crystal & symmetry & system & method & E_vac − EF [eV] \\
\hline
Tc4N & C2/m & (10-1) slab & DFT (r2SCAN) & 4.85 \\
Er2Ir6B & Fm-3m & (331) slab & DFT (PBEsol) & 4.35 \\
ThNi4Al & Cmmm & (131) slab, spin polarization neglected & DFT (r2SCAN) & 3.99 \\
NbV2W7 & P2/m & (015) surface & DFT (r2SCAN) & 4.77 \\
ErReB4 & Pbam & (010) slab & DFT (r2SCAN) & 4.34 \\
PaNi2OsBe2 & Cmmm & (111) slab, spin polarization neglected & DFT (r2SCAN) & 4.21 \\
Zr3P & Pnma & (001) slab & DFT (r2SCAN) & 3.68 \\
HfTa3N6 & P21/m & (30-1) slab & DFT (r2SCAN) & 4.76 \\
Hf4Ga2N & P4/mmm & (112) slab & DFT (r2SCAN) & 3.52 \\
B2 YRh & Pm-3m & (111) surface & DFT (r2SCAN) & 3.28 \\
TiIr5Si & P4/mmm & (113) slab & DFT (r2SCAN) & 5.02 \\
NbW9 & P4/mmm & (105) surface & DFT (r2SCAN) & 4.79 \\
ErCo2B2 & I4/mmm & (001) slab, spin polarization neglected & DFT (r2SCAN) & 2.03 \\
ThTa3Ni2 & P6/mmm & (30-31) slab, spin polarization neglected & DFT (r2SCAN) & 3.93 \\
Zr2Ta2GaB6 & P-6m2 & (11-28) surface & DFT (r2SCAN) & 4.03 \\
AuCu3-type MgPd3 & - & (111) slab & DFT (r2SCAN) & 4.60 \\
ErIrB4 & Pbam & (211) slab & DFT (r2SCAN) & 4.26 \\
Ti6IrGa & Pm-3 & (201) slab & DFT (PBEsol) & 4.01 \\
TmNi2RuBe2 & Cmmm & (041) slab, spin polarization neglected & DFT (LDA) & 4.43 \\
HfNi2Si2 & I4/mmm & (112) surface, no spin & DFT (PBEsol) & 4.71 \\
CoNi & Pmma & (111) slab & DFT (PBEsol) & 4.98 \\
thallium monoselenide & Fm-3m & (111) slab & r2SCAN+rVV10 & 4.09 \\
manganese monoboride & I41/amd & (001) slab & DFT (r2SCAN) & 3.67 \\
Ta6CoB2 & P-62m & (10-10) slab, spin polarization neglected & DFT (r2SCAN) & 3.99 \\
ZrTa2B6 & P6/mmm & (11-26) slab & DFT (r2SCAN) & 4.08 \\
ZrTi2W2AlC4 & P63/mmc & (10-12) surface & DFT (r2SCAN) & 3.91 \\
NiTi2Te4 & C2/m & (001) slab & DFT (r2SCAN) & 4.63 \\
Ni3P & I-4 & (110) surface, no spin & DFT (r2SCAN) & 4.82 \\
Zr6In2N & Fm-3m & (311) slab & DFT (r2SCAN) & 3.65 \\
V5B6 & Cmmm & (111) surface & DFT (r2SCAN) & 4.66 \\
HoCoNi2B2 & Cmmm & (111) surface, no spin & DFT (LDA) & 4.41 \\
Zr3Re3OsBe2 & P4322 & (100) slab & DFT (r2SCAN) & 4.18 \\